Simulation summary

We ran an optimally tuned hybrid (PBE-based) on 3C-SiC and found that its computed smallest vertical gap minus fundamental gap at the optimally tuned hybrid level is 3.47 eV, its optimally tuned αSR is 24.1 % and its spread of the WF selected for tuning is 2.06 Å².
When B1 H2 N1 O1 (P1) is calculated with an optimally tuned hybrid (PBE-based), the computed smallest vertical gap minus fundamental gap at the optimally tuned hybrid level is 0.07 eV, the optimally tuned αSR is 34.9 % and the spread of the WF selected for tuning is 1.22 Å².
When B1 O6 Sb1 Te1 (P31c) is calculated with an optimally tuned hybrid (PBE-based, with a spin-orbit correction), the computed smallest vertical gap minus fundamental gap at the optimally tuned hybrid level is 0.05 eV.